{"compound": "MgSc5Ni4", "space_group": "P4/mmm", "system": "(110) surface, 6.7 Å film", "method": "GGA-PBEsol", "vacuum work function [eV]": 3.56}
{"compound": "RuCo2PtAl4", "space_group": "C2/m", "system": "substitutional nickel impurity at the cobalt site, 1 in 8", "method": "GGA-PBEsol", "mean density of states in a window of roughly ±0.4 eV centred on EF [states/eV per atom]": 0.357}
{"compound": "ScRhCu2", "space_group": "I4/mmm", "system": "(100) surface, 5.5 Å film", "method": "LDA", "surface formation energy [J/m2]": 2.58}
{"compound": "YIn7", "space_group": "Fm-3m", "system": "Cd substituting for In (next to 10 In and 2 Y), 1 in 28", "method": "r2SCAN+SOC", "energy of substitution [eV]": 0.14}
{"compound": "Ti2Cu3Al3", "space_group": "Pmmm", "system": "substitutional indium impurity at the aluminum site (site 2 of 3), 1 in 12", "method": "r²SCAN", "mean density of states in a window of roughly ±0.4 eV centred on EF [states/eV per atom]": 0.693}
{"compound": "PtIn2", "space_group": "Fm-3m", "system": "substitutional mercury impurity at the indium site, 1 in 16", "method": "HSE", "energy of substitution [eV]": 0.73}
{"compound": "RhNi3", "space_group": "P63/mmc", "system": "(0001) surface, 8.2 Å film", "method": "r²SCAN", "net magnetic moment μ [μB/atom]": 0.90}
{"compound": "Sc4GeAsTe2", "space_group": "P2/m", "system": "substitutional tin impurity at the arsenic site, 1 in 4", "method": "r²SCAN", "unit cell dimension a [angstrom]": 6.975, "unit-cell parameter b [angstrom]": 4.023, "c-axis lattice parameter [angstrom]": 7.092, "⟨d⟩ from the doped site to its 6 NNs [angstrom]": 2.842, "volume change per atom [%]": 1.595}
{"compound": "HP2-SiS2", "system": "substitutional chromium impurity at the silicon site (site 2 of 3), 1 in 12", "method": "r²SCAN", "cell spin magnetic moment [Bohr magnetons]": 2.001, "largest single-site spin moment (m_max) [Bohr magnetons]": 2.086}
{"compound": "K3H2GeNO3", "space_group": "P-1", "system": "substitutional antimony impurity at the germanium site, 1 in 4", "method": "r²SCAN", "energy of substitution [eV]": 2.58}
{"compound": "CaZn2Si2", "space_group": "I4/mmm", "system": "(100) surface, 4.2 Å film", "method": "GGA-PBEsol", "surface formation energy [J/m2]": 1.02}
{"compound": "NiAu", "space_group": "P4/nmm", "system": "(001) surface, 13.9 Å film", "method": "GGA-PBEsol", "mean NN distance [angstrom]": 2.507, "film thickness measured between the outermost atomic centers [angstrom]": 11.63, "shortest interatomic contact [angstrom]": 2.380}
{"compound": "CrGaS3", "space_group": "Cmc21", "method": "r2SCAN+rVV10", "harmonic average of the effective mass of holes over crystal directions [m_e]": 1.443, "largest single-site spin moment (m_max) [Bohr magnetons]": 3.038}
{"compound": "delafossite PdCoO2", "system": "substitutional sodium impurity at the cobalt site, 1 in 7", "method": "r²SCAN", "mean density of states in a window of roughly ±0.4 eV centred on EF [states/eV per atom]": 0.366, "spin polarisation in the vicinity of the Fermi level [%]": -22.88, "cell spin magnetic moment [Bohr magnetons]": 1.314, "largest single-site spin moment (m_max) [Bohr magnetons]": 0.107}
{"compound": "In2Ga2Se3Te", "space_group": "Pm", "system": "neutral vacant gallium site (site 4 of 4), 32-atom cell, from the pure elements", "method": "HSE06+D3(BJ)", "remark": "doubtful: it includes the strain energy of another functional's geometry", "E_form [eV]": 2.32}
{"compound": "BaSrMgHgN", "space_group": "Pmmm", "method": "r²SCAN", "mean atomic volume [A^3/atom]": 26.3}